Computed values

compound & system & method & remark & result \\
\hline
clean Cu(100) & C atom (bonded to 3 H and Si; one of 3 alike) of intact adsorbed SiMe3(NMe2), coverage 0.99 per nm² & r²SCAN ΔSCF on r²SCAN+rVV10 geometries & not checked against measurements; the hole is probably overscreened in this small cell & core-level C 1s binding-energy shift (relative to C bonded to 3 H and Si in gaseous SiMe3(NMe2), after adding the adsorbate-free surface's work function) -0.65 eV; final-state contribution to the C 1s core-level shift relative to C bonded to 3 H and Si in gas-phase SiMe3(NMe2) (work function of the adsorbate-free surface added) -1.98 eV \\
hydroxylated α-Al2O3(0001), with 15.3 bridging OH per nm² & C atom (in C5CrO5; bonded to O and Cr; one of 5 alike) of the adsorbed product of the step Cr(CO)6 → Cr(CO)5* + CO, coverage 0.73 per nm² & HSE06 ΔSCF on r²SCAN+rVV10 geometries & not checked against measurements; the product may have lower forms; less sure, as electrons probably drifted into a level that the hole pulls down & C 1s core-level shift (CLS) from the C with O and Cr as bonded neighbors in an isolated Cr(CO)6 molecule -2.09 eV \\
α-cristobalite SiO2(101) with 4.9 single silanols per nm² & C atom (in C4H13N2OZr; bonded to 3 H and N; C-N 1.47 Å; one of 3 alike) of the adsorbed product of the step O-Zr(NMe2)3* + H2O → O-Zr(NMe2)2(OH)* + HNMe2 (earlier: Zr(NMe2)4 binds at O-H and loses NMe2 as HNMe2), coverage 0.61 per nm² & r²SCAN ΔSCF on r²SCAN+rVV10 geometries & not checked against measurements; the product may have lower forms & C 1s core-level binding-energy shift relative to C bonded to 3 H and N in gaseous Zr(NMe2)4, averaged over 8 such atoms 0.15 eV; initial-state part of the C 1s shift (relative to C bonded to 3 H and N in gaseous Zr(NMe2)4, a mean over 8 such atoms) 0.67 eV; ΔEFS(C 1s) relative to C bonded to 3 H and N in gaseous Zr(NMe2)4, averaged over 8 such atoms -0.52 eV \\
bare MgO (100) substrate & C atom (bonded to 3 H and N; one of 8 alike) of intact adsorbed Sn(NMe2)4, coverage 0.71 per nm² & r²SCAN ΔSCF on r²SCAN+rVV10 geometries & not checked against measurements & C 1s core-level shift relative to C bonded to 3 H and N in gas-phase Sn(NMe2)4 -0.78 eV; C 1s BE shift (initial-state only, vs. C bound to 3 H and N in TDMASn gas) 0.16 eV; screening part of the carbon 1s chemical shift, ref. C bound to 3 H and N in gaseous TDMASn -0.94 eV \\
bare Cu2O (111) substrate & C atom (in C4H10AlO; bonded to H, O and 2 C) of reacted AlMe2(OiPr) (split into C4H10AlO (on Cu and O) and CH3 (on O)), coverage 0.81 per nm² & r²SCAN ΔSCF on r²SCAN+rVV10 geometries & not checked against measurements; another termination may be more stable; the surface is metastable, as it has a lower form; includes a rearrangement of the slab; other products may be lower & C 1s CLS (zero at C attached to H, O and 2 C in gas-phase Me2AlOiPr) -0.08 eV; initial-state part of the C 1s shift (relative to C bonded to H, O and 2 C in gaseous AlMe2(OiPr)) 1.33 eV; final-state shift ΔEf of the C 1s level relative to C bonded to H, O and 2 C in gaseous Me2Al(O-i-Pr) -1.41 eV \\
OH-terminated m-HfO2(001) (7.6 bridging OH nm⁻²) & C atom (in C5HF6O2; bonded to O and 2 C; one of 2 alike) of reacted hexafluoroacetylacetone (enol) (split into C5HF6O2 (on Hf) and H (on O)), coverage 0.95 per nm² & PBEsol ΔSCF on r²SCAN+rVV10 geometries & not checked against measurements; other products may be lower; less sure, as electrons probably drifted into a level that the hole pulls down & core-level C 1s binding-energy shift (relative to C bonded to O and 2 C in gaseous Hhfac, a mean over 2 such atoms) -1.89 eV \\
clean Pd(111) & C atom (in C6H5CoO; bonded to H, 2 C and Co; one of 5 alike) of the adsorbed product of the step CoCp(CO)2 → Co(C5H5)(CO)* + CO*, coverage 0.95 per nm² & PBEsol ΔSCF on r²SCAN+rVV10 geometries & not checked against measurements; may be in another magnetic state; the product may have lower forms & core-level C 1s binding-energy shift (relative to C bonded to H, 2 C and Co in gaseous CoCp(CO)2, after adding the adsorbate-free surface's work function) -1.51 eV \\
bare Mo(110) & C atom (bonded to H and 2 C, and to 2 Mo of the surface; C-C 1.52 Å, C-surface Mo 2.36 to 2.41 Å) of intact adsorbed CoCp2, coverage 0.89 per nm² & RPBE ΔSCF on r²SCAN+rVV10 geometries & not checked against measurements; partly dissociated, with a bond stretched by over 18% & XPS chemical shift of C 1s vs. C bonded to 4 H in CH4(g) (adsorbate-free surface work function added) -1.94 eV \\
hydroxyl-terminated hexagonal La2O3(0001) with a surface OH density of 10.0 nm⁻² & C atom (in C8H24N4Ta; bonded to 3 H and N; one of 8 alike) of the adsorbed product of the step O-H* + Ta(NMe2)5 → O-Ta(NMe2)4* + HNMe2, coverage 0.83 per nm² & PBEsol ΔSCF on r²SCAN+rVV10 geometries & not checked against measurements; one of several forms of this termination; the surface is metastable, as it has a lower form; the product may have lower forms; a little less sure, as it converged slowly & C 1s core-level shift referenced to C with 3 H neighbours and one N neighbour in Ta(NMe2)5 vapour -1.35 eV \\
clean Al(111) & C atom (in CO; bonded to O, and to Al of the surface) of reacted CO2 (split into O (on Al) and CO (on Al)), coverage 0.91 per nm² & PBEsol ΔSCF on r²SCAN+rVV10 geometries & not checked against measurements; other products may be lower & XPS chemical shift of C 1s vs. C bonded to 2 O in CO2(g) (adsorbate-free surface work function added) -7.43 eV \\
clean Ir(111) & C atom (bonded to 3 H and N; one of 4 alike) of intact adsorbed Hf(NEtMe)4, coverage 0.63 per nm² & r²SCAN ΔSCF on r²SCAN+rVV10 geometries & not checked against measurements & core-level C 1s binding-energy shift (relative to C bonded to 3 H and N in gaseous Hf(NEtMe)4, a mean over 4 such atoms, after adding the adsorbate-free surface's work function) -0.70 eV; initial-state part of the C 1s shift (relative to C bonded to 3 H and N in gaseous Hf(NEtMe)4, a mean over 4 such atoms, after adding the adsorbate-free surface's work function) 1.51 eV; final-state (screening) part of the C 1s shift (relative to C bonded to 3 H and N in gaseous Hf(NEtMe)4, a mean over 4 such atoms, after adding the adsorbate-free surface's work function) -2.21 eV \\
baddeleyite (ZrO2) & C-Ca pair (CO–CaZr), charge -2, on the O site with 3 Zr at 2.05 to 2.16 Å, atom: C with 1 O at 1.54 Å and 3 Zr at 2.18 to 2.38 Å, part of the defect & r²SCAN ΔSCF & such values missed their lab check; less sure, as charge may have moved towards the hole & C 1s core-level shift with respect to the carbon interstitial in the +4 charge state -9.88 eV; final-state relaxation contribution to the C 1s BE shift (reference: C interstitial at charge +4) -1.50 eV \\
bare wurtzite ZnO(10-10) surface & C atom (in C4H13N2Si; bonded to 3 H and N; one of 4 alike) of the adsorbed product of the step SiH(NMe2)3 → SiH(NMe2)2* + NMe2*, coverage 0.75 per nm² & HSE06 ΔSCF on r²SCAN+rVV10 geometries & not checked against measurements; the product may have lower forms & C 1s binding energy shift with respect to C bound to 3 H and one N in gaseous tris(dimethylamino)silane 0.73 eV \\
bare RuAl(110) & C atom (bonded to 3 H and C) of intact adsorbed EtNH2, coverage 1.00 per nm² & r²SCAN ΔSCF on r²SCAN+rVV10 geometries & not checked against measurements & core-level C 1s binding-energy shift (relative to C bonded to 3 H and C in gaseous EtNH2, after adding the adsorbate-free surface's work function) -0.94 eV; initial-state part of the C 1s shift (relative to C bonded to 3 H and C in gaseous EtNH2, after adding the adsorbate-free surface's work function) 1.64 eV; final-state (screening) part of the C 1s shift (relative to C bonded to 3 H and C in gaseous EtNH2, after adding the adsorbate-free surface's work function) -2.58 eV \\
(100)-oriented Si0.5Ge0.5 with a bare surface (tilted dimers, p(2×2) superstructure) & C atom (in C2H5Zn; bonded to 3 H and C) of reacted ZnEt2 (split into C2H5Zn (on Ge) and C2H5 (on Si)), coverage 0.82 per nm² & r²SCAN ΔSCF on r²SCAN+rVV10 geometries & not checked against measurements; one random arrangement of the alloy; other products may be lower & carbon 1s binding-energy shift relative to gas-phase Zn(C2H5)2 C bonded to 3 H and C -0.93 eV; initial-state part of the C 1s shift (relative to C bonded to 3 H and C in gaseous ZnEt2) 0.89 eV; final-state contribution to the C 1s core-level binding-energy shift relative to C bonded to 3 H and C in gas-phase ZnEt2 -1.82 eV \\
clean 4H-SiC(11-20) surface & C atom (bonded to 2 C and N, and to C of the surface) of intact adsorbed aniline, coverage 0.93 per nm² & PBEsol ΔSCF on r²SCAN+rVV10 geometries & not checked against measurements & binding-energy shift ΔEb of the C 1s photoemission peak from that of C bound to N and 2 C in gaseous benzenamine 0.69 eV \\
amorphous InGaZnO4 bearing 6.9 OH groups per square nanometer & C atom (in C2H6AlO; bonded to 3 H and C) of the adsorbed product of the step O-AlEt2* + H2O → O-AlEt(OH)* + C2H6 (earlier: AlEt3 monomer binds at O-H and loses Et as C2H6), coverage 0.86 per nm² & HSE06 ΔSCF on r²SCAN+rVV10 geometries & not checked against measurements; one small patch, and a learned potential made the glass; the surface is metastable, as it has a lower form; the product may have lower forms & EB(C 1s) − EB(C 1s of C bonded to 3 H and C in gaseous AlEt3) -1.17 eV \\
β-Si3N4(0001) (6.0 NH2/nm², 6.0 NH/nm²) & C atom (in C8H8O2Ru; bonded to H, 2 C and Ru; C-C 1.43 to 1.51 Å, C-Ru 2.23 Å; one of 2 alike) of the adsorbed product of the step Ru(chd)(CO)3 → Ru(chd)(CO)2* + CO (chd = 1,3-cyclohexadiene), coverage 0.67 per nm² & HSE06 ΔSCF on r²SCAN+rVV10 geometries & not checked against measurements; the product may have lower forms & core-level C 1s binding-energy shift (relative to C bonded to H, 2 C and Ru in gaseous Ru(chd)(CO)3, C-C 1.43 to 1.51 Å, C-Ru 2.22 Å) -2.15 eV \\
AlN(0001) with a 3:4 ratio of adsorbed F to top-layer Al & C atom (bonded to 3 H and Si; one of 2 alike) of intact adsorbed SiMe3(NMe2), coverage 1.00 per nm² & PBEsol ΔSCF on r²SCAN+rVV10 geometries & not checked against measurements; the slab has an unscreened polarization field; a bond of the surface opens & binding-energy offset of the C 1s XPS peak from that of C bonded to 3 H and one Si in gas-phase N-(trimethylsilyl)dimethylamine 0.05 eV \\
clean Co(0001) & C atom (bonded to 2 H and 2 C; one of 2 alike) of intact adsorbed BuNH2, coverage 1.19 per nm² & PBEsol ΔSCF on r²SCAN+rVV10 geometries & not checked against measurements; the hole is probably overscreened in this small cell & core-level C 1s binding-energy shift (relative to C bonded to 2 H and 2 C in gaseous BuNH2, a mean over 2 such atoms, after adding the adsorbate-free surface's work function) -0.51 eV \\
clean Ru(0001) & C atom (in C13H17HfO; bonded to H, 2 C and Hf; one of 6 alike) of reacted Hf(MeCp)2Me(OMe) (split into C13H17HfO (on Ru) and CH3 (on Ru)), coverage 0.63 per nm² & PBEsol ΔSCF on r²SCAN+rVV10 geometries & not checked against measurements; other products may be lower; a charge-transfer final state, so the main line may lie higher & core-level C 1s binding-energy shift (relative to C bonded to H, 2 C and Hf in gaseous Hf(MeCp)2Me(OMe), a weighted mean over 8 such atoms, after adding the adsorbate-free surface's work function) -0.06 eV \\
bare In0.5Ga0.5As (110) substrate & C atom (bonded to H, N and C; one of 2 alike) of intact adsorbed pyridine, coverage 0.69 per nm² & HSE06 ΔSCF on r²SCAN+rVV10 geometries & not checked against measurements; the alloy is an ordered stand-in; less sure, as electrons probably drifted into a level that the hole pulls down & C 1s core-level shift relative to the C bonded to H, N and C in gas-phase pyridine -0.37 eV \\
clean W(110) & C atom (in C5H5Co; bonded to H, 2 C and Co; one of 5 alike) of the adsorbed product of the step Co(C5H5)(CO)* → Co(C5H5)* + CO* (earlier: CoCp(CO)2 dissociates at its bond to CO), coverage 0.88 per nm² & PBEsol ΔSCF on r²SCAN+rVV10 geometries & not checked against measurements; the product may have lower forms & core-level C 1s binding-energy shift (relative to C bonded to H, 2 C and Co in gaseous CoCp(CO)2, after adding the adsorbate-free surface's work function) -1.81 eV \\
clean Rh(111) & C atom (bonded to 3 H and N) of intact adsorbed HNEtMe, coverage 1.01 per nm² & PBEsol ΔSCF on r²SCAN+rVV10 geometries & not checked against measurements & core-level C 1s binding-energy shift (relative to C bonded to 3 H and N in gaseous HNEtMe, after adding the adsorbate-free surface's work function) -0.62 eV \\
bare GaN (10-10) substrate & C atom (in C5HF6O2; bonded to H and 2 C) of reacted hexafluoroacetylacetone (enol) (split into C5HF6O2 (on Ga and N) and H (on N)), coverage 1.01 per nm² & PBEsol ΔSCF on r²SCAN+rVV10 geometries & not checked against measurements; other products may be lower & C 1s core-electron binding energy shift (ΔCEBE) relative to C bonded to H and 2 C in the free Hhfac molecule -2.33 eV \\
bare (100)-oriented germanium surface with asymmetric dimers in a primitive (2×2) pattern & C atom (bonded to 2 F and C, and to Ge of the surface; C-F 1.37 Å, C-C 1.50 Å, C-surface Ge 2.05 Å) of intact adsorbed hexafluorobutadiene, coverage 0.78 per nm² & r²SCAN ΔSCF on r²SCAN+rVV10 geometries & not checked against measurements & C 1s binding energy shift relative to C bonded to 2 F and C in gas-phase C4F6 -3.01 eV; C 1s chemical shift in the initial-state approximation, referenced to carbon bonded to 2 F and one C in the free C4F6 molecule -0.82 eV; final-state contribution to the C 1s core-level shift relative to C bonded to 2 F and C in gas-phase C4F6 -2.19 eV \\
clean Ta(110) & C atom (in C2H4; bonded to 3 H and C) of reacted GaEt3 (split into C2H5Ga (on Ta), C2H5 (on Ta), C2H4 (on Ta) and H (on Ta)), coverage 0.81 per nm² & RPBE ΔSCF on r²SCAN+rVV10 geometries & not checked against measurements; other products may be lower & ΔBE (C 1s, adsorbate-free surface WF added) vs. C bonded to 3 H and C in TEGa gas -0.60 eV \\
hydroxylated bixbyite Y2O3(111) surface with 3.1 bridging OH groups per nm² & C atom (in C2F3O2; bonded to 3 F and C) of the adsorbed product of the step OH* + CF3COOH → O2CCF3* + H2O, coverage 0.52 per nm² & PBEsol ΔSCF on r²SCAN+rVV10 geometries & not checked against measurements; the product may have lower forms; less sure, as electrons probably drifted into a level that the hole pulls down & C 1s binding energy shift relative to C bonded to 3 F and C in gas-phase CF3COOH -2.07 eV \\
hydroxylated β-Ga2O3(010) surface with 5.8 terminal and 5.8 bridging OH groups per nm² & C atom (in C9H17N2Zr; bonded to 3 H and N; one of 4 alike) of the adsorbed product of the step O-H* + ZrCp(NMe2)3 → O-Zr(C5H5)(NMe2)2* + HNMe2, coverage 0.73 per nm² & HSE06 ΔSCF on r²SCAN+rVV10 geometries & not checked against measurements; the product may have lower forms & shift in C 1s binding energy from that of C bonded to 3 H and N in tris(dimethylamido)cyclopentadienylzirconium vapour -0.44 eV \\
4H-SiC(11-20)/SiO2 interface structure & C atom (bonded to 1 H at 1.10 Å and 3 Si at 1.85 to 1.86 Å; bonded to the added H; 0.7 Å into the 4H-SiC from the interface) at a Si vacancy with added 2 H (charge -1; spin moment 1 μB; 2.1 Å into the 4H-SiC from the interface) in a stack & PBEsol ΔSCF on HSE06 geometries & atoms' shifts narrowly missed their lab check; one small model of the interface; the mean of any spin-split line & C 1s binding energy minus its average over interior sites of the 4H-SiC without the defect -0.50 eV \\
gaseous ethylmethylamine (HNEtMe) & C atom (bonded to 2 H, N and C), isolated molecule & CCSD(T) with a fixed core hole on r²SCAN+rVV10 geometries & - & C 1s core-level shift with respect to C bound to 4 H atoms in gaseous CH4 0.46 eV \\